Calculated properties

compound, space group, case, theory, remark, result
Cu3NiCo2As3, No. 38, -, r²SCAN+rVV10, -, net magnetic moment μ 0.00 μ_B/atom
ErCrCoSi2, P4/nmm, "double counting: fixed, bands: pbesol, kelvin: 600", "PBEsol+DMFT at 600 K with a fixed double counting, paramagnetic", 4f levels left out; 4f moments left out, paramagnetic DMFT band gap 0.0 eV; DMFT mass enhancement 3.10; Sommerfeld coefficient γ per formula unit from DMFT 39.5 mJ/(mol K²); long-lived local magnetic moment (DMFT) 1.78 μB; equal-time local moment from DMFT 2.66 μB
InPd, No. 221, -, r2SCAN, -, elastic shear modulus 35.1 GPa; elastic modulus (E) 96.8 GPa
Co2O3, Pbcn, -, r2SCAN, -, average volume per atom 8.2 Å^3/atom
Fe2Zn3GeS8, No. 7, -, HSE06, -, calculated band gap 2.39 eV
ZnWSiN4, R3m, -, r2SCAN, -, enthalpy of formation -0.36 eV atom⁻¹
MgNb4Fe5Sb5, I-4, -, r2SCAN, -, density 7.94 g/cm³; energy relative to competing phases 113 meV atom⁻¹; cohesive energy (E_coh) 4.39 eV atom⁻¹; electronic DOS g(E_F) 0.30 per eV per atom
Ta2MoFe6, R-3m, -, PBEsol, -, compression modulus 245 GPa
Mo2ZrO5, No. 59, -, r2SCAN, -, enthalpy of formation -2.38 eV atom⁻¹
Mo2AgAsS3, No. 6, -, HSE06, -, calculated direct band gap 1.49 eV
tetragonal barium peroxide, -, -, r2SCAN, -, elastic shear modulus 40 GPa; elastic modulus (E) 102 GPa
(10-11) Mn2B5 surface, No. 194, NM calculation, PBEsol, -, γ_surf 3.47 J/m^2